Calculated properties

HSE gives a complex of a Be substitutional on Al and a Ti substitutional on Al in AlN (charge +1, spin 1/2, about Cs symmetry, nucleus: Ti with 4 N at 1.91 Å, part of the defect, 5.0 Å from the atom with the most spin) (remark: not checked against measurements) a ⁴⁷Ti quadrupolar coupling constant of 12.3 MHz and a quadrupolar asymmetry parameter ηQ of 0.00.